crystal & space group & system & functional & remark & result \\
\hline
aqueous oxidation of the Si-H bond of SiH2(CH3)-H (a cluster model of hydrogen-rich SiC or SiCO) by HO2⁻ & - & extra explicit H2O: 3, etchant: 1 mol/L, reaction type: multistep oxidation & LC-ωPBE-D3(BJ)/SMD//B3LYP-D4 & this method missed its lab check & Gibbs energy of the reactant complex relative to the separated reactants (25 °C) 18.0 kJ/mol; Gibbs energy of the first transition state relative to the separated reactants (Si-O forms, 25 °C) 43.2 kJ/mol; Gibbs energy of the intermediate relative to the separated reactants (adduct, 25 °C) 35.8 kJ/mol; Gibbs energy of the second transition state relative to the separated reactants (H-O forms, Si-H breaks, O-O breaks and H transfer, 25 °C) 108.7 kJ/mol; Gibbs energy of the product complex relative to the separated reactants (25 °C) -425.5 kJ/mol \\
Li on the Al site at the 180° domain boundary on the (10-10) plane in wurtzite AlN & - & IDB* zigzag inversion boundary, net charge -2 on the defect, defect density on the wall 1 per 185 Å² & LDA on r2SCAN+rVV10 geometries & not checked against measurements; uncorrected for its images' field, which can attract the wall & binding energy to the wall (positive if they attract) 0.270 eV; size of its energy difference between the two domains 0.000 eV \\
diamond cubic Si & Fd-3m & N on Si's site next to Se on Si's site, net spin 0 μB at charge +1 and 1 μB at charge 0 & r²SCAN & depends on the cell's size & mass-weighted displacement ΔQ between the charge states (+1/0) 0.47 amu^½ Å; largest displacement of an atom between the charge states (+1/0) 0.02 Å \\
InP & F-43m & ordered alloy with Al on 1 of 8 In sites, neutral In7AlP8 cell of symmetry F-43m, in shear on (111) along [11-2], other stresses relaxed & r²SCAN & not checked against measurements; earlier instabilities weren't tested & ideal shear strength (first peak of the true stress) 4.99 GPa; engineering shear strain at the peak stress 38.5 %; change in the ideal shear strength from the pure host's 5.0 % \\
V_S+H near the h-BN/1L-MoS$_2$ interface & - & 1.5 Å from interface 1, on the MoS$_2$ monolayer side & HSE06+D3(BJ) & one site in one model; includes a wider rearrangement of the stack; a broken-symmetry spin state; not checked against measurements & binding energy (positive if bound) relative to interstitial H 0.5 Å into the h-BN (Fermi level at the CBM of monolayer MoS2) 1.92 eV \\
CH$_4$ on the Al/Rh-terminated (110) surface of RhAl at an initial CH$_3$ coverage of 7.9 nm⁻² & - & slab cell with a surface area of 1.01 nm² & rev-vdW-DF2 & this method missed its lab check on clean surfaces & adsorption energy (negative if bound) -0.12 eV; change in adsorption energy from the clean surface (positive if weaker) 0.00 eV \\
zinc-blende Si$_{0.5}$Ge$_{0.5}$ & #216 & iron dopant on a silicon site, an ordered alloy, charge -2, spin 2, about Td symmetry, nucleus: Fe with 4 Ge at 2.43 Å, part of the defect and with the most spin & PBEsol on HSE06 geometries & a mean over unlike nuclei or directions & net spin on the atom (in its Voronoi cell) 3.232 electrons \\
Cl at the Σ11 (113) symmetric tilt grain boundary about [1-10] in bcc W & - & lowest-energy interstitial site, one solute atom per 1.00 nm² & r²SCAN & this method missed its lab check & segregation energy from a substitutional site in bulk W (negative if bound) -3.28 eV \\
amorphous In-Ga-Zn-O (In:Ga:Zn = 1:3:2) & - & O atom (bonded to 1 Ga and 2 Zn at 1.82 to 1.99 Å) (the higher in coupling of 2 such), pristine structure from quench run 6 & LAK on r2SCAN geometries & such values missed their lab check; a learned potential made the glass & quadrupole coupling C_Q of ¹⁷O 4.06 MHz \\
F-decorated α-quartz SiO$_2$(0001), 9.7 F per nm² & - & etch step (*O)SiF3 + Cl2(g) → *OCl + SiClF3(g) (Cl2 breaking the last Si-O back bond; once the site has reacted with 1 HF), 1.44 nm² slab cell & ωB97M-V//r2SCAN+rVV10 & r2SCAN+rVV10 missed its lab check on barriers; a lower path may exist & activation barrier (from the adsorbed state) 3.33 eV; transition-state energy (relative to the separated reactants) 3.10 eV; reverse barrier (from the adsorbed products) 1.82 eV; overall barrier (largest rise from any state to a later one, desorption included) 3.33 eV \\
clean β-Si$_3$N$_4$(0001) slab & - & C atom (in C8H12Pt; bonded to 3 C) of reacted Pt(MeCp)Me3 (split into C9H15Pt (on N and Si) and H (on N)), at a coverage of 0.67/nm² & HSE06 ΔSCF on r2SCAN+rVV10 geometries & its lab check passed, but had no case like this; the surface is metastable, as it has a lower form; other products may be lower; less sure, as electrons probably drifted into a level that the hole pulls down & core-level C 1s binding energy (from the vacuum level of the adsorbate-free surface, calibrated to one measured line) 290.71 eV \\
m-HfO$_2$ & - & complex of a carbon dopant on an oxygen site and a zirconium dopant on a hafnium site, charge +1, spin 1/2, on the O site with 3 Hf at a mean 2.08 Å, about C1 symmetry, nucleus: O with 3 Hf at 2.04 to 2.10 Å, 2.75 Å from the atom with the most spin & HSE06 & - & principal ¹⁷O hyperfine value (smallest in size) -6.89 MHz; principal ¹⁷O hyperfine value (middle in size) -6.97 MHz; principal ¹⁷O hyperfine value (largest in size) -20.2 MHz; core-polarization part of the isotropic ¹⁷O hyperfine coupling 3.42 MHz \\
corundum (Al$_2$O$_3$) & - & complex of a carbon dopant on an oxygen site and a gallium dopant on an aluminum site, charge +1, spin 1/2, about C1 symmetry, nucleus: Al with 6 O at 1.81 to 2.00 Å, 2.93 Å from the atom with the most spin & HSE06 & this charge is never the stable one; the isotropic part lacks core polarization & principal ²⁷Al hyperfine value (smallest in size) 11.6 MHz; principal ²⁷Al hyperfine value (middle in size) 12.4 MHz; principal ²⁷Al hyperfine value (largest in size) 17.0 MHz \\
a-CaMgSi$_2$O$_6$ & - & reaction Ca-O + HF → Ca-F + H-O of one molecule with one Ca-O bond, one 2.26 Å bond picked as representative, attacked Ca with 6 O and leaving O with 1 Si + 3 Ca at 90°/117°/127° to the bond, unexposed site & r2SCAN+rVV10 & a learned potential made the glass & Bader charge of the attacked Ca 1.63 e; Bader charge of the leaving O -1.58 e \\
layered hexagonal (held flat) ZnO with Ca on 25% of the cation sites & - & clamped to the wurtzite phase's (0001) plane at +3% biaxial strain, one quasi-random Zn36Ca12O48 cell & r2SCAN+rVV10 & not checked against measurements & lattice constant a 3.472 Å; lattice constant c 4.653 Å \\
Au-Al compound AuAl$_2$ & #225 & vacancy-mediated lithium diffusion, occupying the Al lattice site, associated with a missing Al atom & optB86b-vdW on r2SCAN geometries & the same calculation in r2SCAN missed its lab check & activation energy of diffusion at a fixed vacancy concentration 0.90 eV \\
reaction SiH3N(CH3)2* → N(CH3)2* + SiH3* on Si-terminated IrSi(011) (axes b < a < c) precovered with 5.1 F per nm² & - & slab cell with a surface area of 1.57 nm² & harmonic transition-state theory on rev-vdW-DF2 & this method missed its lab check on clean surfaces' barriers; it may split as it lands; the surface itself rearranges; only an estimate, as no saddle converged; may be too fast, as any rise to the separated fragments isn't counted & log10 of the forward rate constant in s⁻¹ (200 °C) 2.7; log10 of the forward rate constant in s⁻¹ (300 °C) 4.3; log10 of the forward rate constant in s⁻¹ (400 °C) 5.4 \\
intermediate of the gas-phase ligand exchange Mo(CH2CHCH2)Cp(CO)2 + AlI3 → MoCpI(CO)2 + Al(CH2CHCH2)I2 & - & S = 0, new bonds formed and old bonds not yet broken & r2SCAN-D4//ωB97X-D3(BJ) & not checked against measurements & enthalpy at 298 K relative to the separated reactants -25.8 kJ/mol \\
amorphous In-Ga-Zn-O (In:Ga:Zn = 3:2:1) & - & In atom (bonded to 5 O; to 6 O without the defect; 3.15 Å from the defect) at an O vacancy holding two H (charge +2; as one H on metal and a hydroxyl; the missing O was bonded to 2 In, 1 Ga and 1 Zn; nearest metals Zn at 1.8 Å, Ga at 1.9 Å, In at 2.8 Å, In at 2.8 Å and In at 3.2 Å) & r²SCAN & not checked against measurements; a learned potential made the glass; without the cell's charged background, about 0.2 eV higher per unit of positive charge; with the core hole its sign may differ & initial-state In 1s binding-energy shift (relative to its element's mean in the defect-free film) 0.69 eV; initial-state In 1s binding-energy shift (relative to the same atom without the defect) 0.10 eV \\
amorphous In-Ga mixed oxide with a molar In-to-Ga ratio of 1:5 & - & Ga atom (bonded to 5 O; 2.41 Å from the defect) at an O vacancy (charge 0; the missing O was bonded to 4 Ga; nearest metals Ga at 1.5 Å, Ga at 2.0 Å, Ga at 2.3 Å, Ga at 2.4 Å and Ga at 3.3 Å) & r²SCAN & not checked against measurements; a learned potential made the glass; with the core hole its sign may differ & initial-state Ga 1s binding-energy shift (relative to its element's mean in the defect-free film) -0.04 eV; initial-state Ga 1s binding-energy shift (relative to the same atom without the defect) -0.09 eV \\
reaction CH3OH* → CH3* + OH* on Ir(111) precovered with 1.9 hfac per nm² & - & 1.61 nm² cell, hfac: hexafluoroacetylacetonate & optB88-vdW//rev-vdW-DF2 & the same calculation in rev-vdW-DF2 missed its lab check on clean surfaces' barriers; the clean surface's cell may differ in width & energy of the transition state less that on the clean surface, both relative to the gas -0.26 eV \\
bare Pt(111) & - & Si atom (in Cl3Si; bonded to 3 Cl, and to Pt of the surface) of reacted SiHCl3 (split into Cl3Si (on Pt) and H (on Pt)), coverage 0.94 per nm² & r2SCAN on r2SCAN+rVV10 geometries & other products may be lower & Bader charge of Si (ground state) 2.64 e; Bader charge of Si (with the core hole, counting its charge) 1.69 e; adsorbate's gain of Bader electrons with the core hole (which overstates the charge transfer) 1.22 \\
amorphous In-Zn mixed oxide with a molar In-to-Zn ratio of 5:1 & - & Zn atom (bonded to 4 O; 3.99 Å from the defect) at an O vacancy holding one H (charge +1; as H on metal; the missing O was bonded to 3 In; nearest metals In at 2.0 Å, In at 2.3 Å, In at 2.3 Å, Zn at 3.0 Å and In at 3.4 Å) & HSE06 on r2SCAN geometries & such values missed their lab check; a learned potential made the glass & quadrupole coupling C_Q of ⁶⁷Zn 22.2 MHz \\
titanium silicide (TiSi$_2$) & #63 & C49 phase (a < c < b setting), uniaxial tensile stress along [010], all other stress components relaxed & r²SCAN & - & true tensile stress (at 1% tensile strain) 1.70 GPa; true tensile stress (at 2.5% tensile strain) 4.02 GPa; true tensile stress (at 5% tensile strain) 7.49 GPa; true tensile stress (at 7.5% tensile strain) 10.5 GPa; true tensile stress (at 10% tensile strain) 13.2 GPa; true tensile stress (at 12.5% tensile strain) 15.7 GPa \\